Computed values

Compound  Case  Method  Remark  Segregation energy at the most stable site, relative to an interstitial site in bulk Ta (negative = favorable segregation) [eV]
bcc Ta Σ3 (112)[1-10] symmetric tilt grain boundary containing F solute  solute concentration at the boundary of 1 atom/0.80 nm²  DFT (PBEsol)  the same calculation in r2SCAN missed its lab check  -0.30